{"compound": "orthorhombic perovskite OsNaO3", "system": "(100) facet, d_slab = 8.0 Å", "method": "vdW-DF-cx", "work function φ [eV]": 4.6}
{"compound": "CsRhSe2", "space_group": "P-3m1", "system": "(11-20) surface, 5.8 Å film", "method": "rev-vdW-DF2", "work function φ [eV]": 3.3}
{"compound": "L21 AlPd2Ti", "system": "(110) facet, d_slab = 19.7 Å", "method": "r2SCAN", "work function φ [eV]": 4.3}
{"compound": "ZnPtTi4", "system": "(101) slab, about 9 Å thick, with niobium in place of the outermost titanium", "method": "r2SCAN", "work function φ [eV]": 3.6}
{"compound": "TiCo", "space_group": "Cmcm", "system": "(001) surface, 7.9 Å film", "method": "r2SCAN", "work function φ [eV]": 4.4}
{"compound": "VMo2O6", "space_group": "P4_2/mnm", "system": "(001) facet, d_slab = 12.5 Å", "method": "AM05", "remark": "doubtful: the cell's symmetry or starting geometry may have kept it from a lower structure", "work function φ [eV]": 4.3}
{"compound": "Zn2RuSc2", "space_group": "I4/mmm", "system": "(110) facet, d_slab = 4.5 Å", "method": "HISS", "work function φ [eV]": 4.2}
{"compound": "Ru2SrBaO6", "space_group": "I-42m", "system": "(100) facet, d_slab = 11.1 Å", "method": "r2SCAN", "work function φ [eV]": 4.3}